First-principles data

[PET-OMAD-S (machine-learned potential)] intermetallic PdAlSn in F-43m, No. 216: volume = 19.3 A^3/atom
[PBEsol] Ba2HfTiRh2As4 in C222: Debye temperature (elastic) = 232.7 K
[PET-OMat-S (machine-learned potential)] HfTaNi6 in P-6m2: single-crystal elastic constant C44 = 72.07 GPa, isotropic Poisson ratio (VRH) = 0.314, longitudinal acoustic velocity (polycrystalline average) = 5.228 km s⁻¹, polycrystalline shear wave velocity = 2.724 km s⁻¹, Debye temperature (elastic) = 390.7 K
[optPBE-vdW] intermetallic Ti3Au in Cmcm, No. 63: N(E) within ~0.2 eV of E_F = 1.150 states/eV per atom